First-principles data

With r2SCAN+rVV10, we obtain for Mn2PaSe6 [C2/m] a computed energy gap Eg in the insulating spin channel of 1.15 eV.
Calculations on SrCa₇Mn₇TiO₂₃ [P1] with r2SCAN+U yield a computed energy gap Eg in the insulating spin channel of 2.77 eV.
Calculations on Ba₃MgSn₂O₉ [P3̄m1] with r2SCAN meta-GGA yield a computed energy gap Eg in the insulating spin channel of 3.65 eV.
Calculations on NiMn₂S₄ [Fd3̄m] with r2SCAN meta-GGA yield a computed energy gap Eg in the insulating spin channel of 0.29 eV.